[rigid-ion Morse (force field)] Ca2GeO6Si [Fm-3m, cubic] (remark: doubtful: the cell and its end members may not have kept one structure): mixing energy relative to CaSiO3 and CaGeO3 in the Pm-3m structure = 1.750 meV per atom